DFT results

α-cristobalite SiO2(101) surface with 4.9 single silanols/nm², etch step (*O)SiF3 + PF5(g) → *OPF4 + SiF4(g) (PF5 breaking the last Si-O back bond; once the site has reacted with 2 HF), 1.63 nm² supercell / r2SCAN+rVV10 / post-reaction outward dipole of the simulation cell minus that of the pre-reaction surface (any gas-phase product excluded) 0.06 e Å
β-Si3N4(0001) with 6.0 OH and 6.0 NH per nm², etch step (*N)2(*NH)Si(OH) + HF(g) → (*N)(*NH)SiF(OH) + *NH (HF breaking the Si-N back bond (to *N)), 1.50 nm² cell / r2SCAN+rVV10 (remark: the surface is metastable, as it has a lower form) / change in surface-normal dipole per cell with products adsorbed vs. the pre-reaction surface (outward positive) 0.18 e Å
Si(111), with one H on each top Si atom, etch step (*Si)3Si• + PF5(g) → (*Si)3SiF + PF4(g) (the dangling bond taking F from PF5), 1.15 nm² cell / r2SCAN+rVV10 / difference in outward supercell dipole between the transition state and the starting surface (TS minus surface) -0.32 e Å / Hirshfeld charge at the saddle point on the Si atom taking part in the reaction 0.09 e / Hirshfeld charge at the saddle point on the P atom taking part in the reaction 0.55 e / Hirshfeld charge at the saddle point on the F atom taking part in the reaction -0.12 e / post-reaction outward dipole of the simulation cell minus that of the pre-reaction surface (any gas-phase product excluded) -0.12 e Å